ReMoS4 [R3m, rhombohedral], under 1.5 GPa by r2SCAN+D3(BJ) -> relative volume change -3.257 %
Mg2SnPI3 [P4/mmm] by SevenNet-l3i5 (machine-learned potential) -> mean atomic volume 29.9 Å^3/atom
Sn2HfSiO8 [P2/m, monoclinic] by SevenNet-l3i5 (machine-learned potential) (remark: without LO-TO splitting) -> highest-frequency Γ mode without LO–TO splitting 799 cm⁻¹
ScGe2SbSe5 [P3m1], +1.5% uniaxial strain along [1-100] by rev-vdW-DF2 -> E_strained − E_unstrained 1.075 meV per atom, uniaxial stress (tension positive) 0.906 GPa
CrS2 (chromium disulfide), two-dimensional crystal by PET-OMat-S (machine-learned potential) -> mean 2D Young's modulus 29.11 N/m
TiCl2, sheet by PET-OMat-S (machine-learned potential) -> mean 2D Young's modulus 38.62 N/m
TiSnTeSSe2, sheet, +0.5% biaxial strain in its plane by rSCAN -> valence band maximum below the vacuum level 5.87 eV
ordered Si0.5Sn0.5 [I-4m2, tetragonal] by PBE -> a-axis lattice constant 5.349 Å, unit cell dimension c 3.059 Å, mass per unit volume 5.570 g/cm^3, mean distance to the closest neighbouring atom 2.782 Å
MgSrS2 [P4/mmm, tetragonal] by LDA -> E_form -1.90 eV per atom
CdSnSb2 [R3m], -0.75% uniaxial strain along [1-100] by MACE-MPA-0 (machine-learned potential) -> E_strained − E_unstrained 0.160 meV per atom, uniaxial stress (tension positive) -0.188 GPa
In2S3 [R-3c], +3% biaxial strain in the (11-20) plane, other dimensions held by HSE06@PBE (remark: doubtful: the step to a band edge, which was taken from another method's bands, may not hold here) -> calculated smallest valence-to-conduction band gap at the same k-point 1.125 eV; vs measured: unstrained In2S3 (β, tetragonal, spinel type, I41/amd): smallest direct gap 2.03 eV
Ga2Pb2Te5 [P-3m1, trigonal] by LDA (remark: doubtful: it includes the strain energy of another functional's geometry) -> E_form -0.19 eV per atom
brownmillerite barium indate by PBEsol -> E_form -2.10 eV per atom
PtRhCo2 [P2/m] by LDA -> calculated bandgap energy 0.00 eV
NbTaAg2O6 [R-3, rhombohedral], -1% [0001] uniaxial strain by optB88-vdW -> calculated bandgap energy 1.40 eV
WTiAs2 [Imm2, orthorhombic], (010) plane strained biaxially by +0.5% by PBEsol (remark: without LO-TO splitting) -> highest-frequency Γ mode without LO–TO splitting 337 cm⁻¹
Nb2Cs2I3Br3 [Amm2, orthorhombic], (001) plane strained biaxially by +1% by LDA (remark: without LO-TO splitting) -> highest-frequency Γ mode without LO–TO splitting 294 cm⁻¹
Sr2ZrTiO6 [I4/m] by MACE-MPA-0+D3(BJ) (machine-learned potential) -> mean atomic volume 13.1 Å^3/atom
Sn3Cu2Ni6Pd [P-3m1, trigonal], (0001) plane strained biaxially by -3% by r2SCAN+rVV10 -> DOS within ~0.4 eV of E_F 0.507 states/eV per atom, E_strained − E_unstrained 27.25 meV per atom, direction-averaged in-plane stress σ_ip (positive for tension) -11.54 GPa
chalcopyrite zinc germanium arsenide [I-42d, tetragonal] by r2SCAN -> a-axis lattice constant 5.674 Å, unit cell dimension c 11.21 Å, mass per unit volume 5.299 g/cm^3, mean distance to the closest neighbouring atom 2.445 Å, shortest Zn nearest-neighbor distance 2.450 Å; vs measured: a = 5.67, c = 11.14 Å (chalcopyrite), density 5.32 g/cm³ (chalcopyrite)
BSb (boron antimonide), two-dimensional crystal, +1.2% equibiaxial in-plane strain by PBE+D3(BJ) -> E_strained − E_unstrained 6.726 meV per atom, average in-plane stress (tensile positive) 1.457 N/m
VTiSi2 [Cmmm] by PBEsol -> DOS within ~0.2 eV of E_F 0.635 states/eV per atom, avg. Fermi velocity v_F 3.297 10⁵ m/s
AlHf4N3 [P6_3/mmc, hexagonal], (0001) plane strained biaxially by +0.5% by PBEsol -> DOS within ~0.4 eV of E_F 0.234 states/eV per atom
Mo5HfCN5 [P3m1, trigonal] by revTPSS -> DOS within ~0.4 eV of E_F 0.404 states/eV per atom